DD-PBE0 on HSE06 geometries run on ferroelectric orthorhombic hafnium dioxide, Ti(Hf) center, charge +1, spin 1/2, about C1 symmetry, nucleus: Hf with 7 O at 2.02 to 2.22 Å, 3.16 Å from the atom with the most spin (remark: hardly checked against measurements for such a metal; a lower, rearranged state exists; the electron may be partly the host's own; the isotropic part lacks core polarization) finished: ¹⁷⁷Hf isotropic hyperfine parameter a_iso = -4.81 MHz, axial part (A∥ − A_iso)/2 of the ¹⁷⁷Hf hyperfine tensor = 0.20 MHz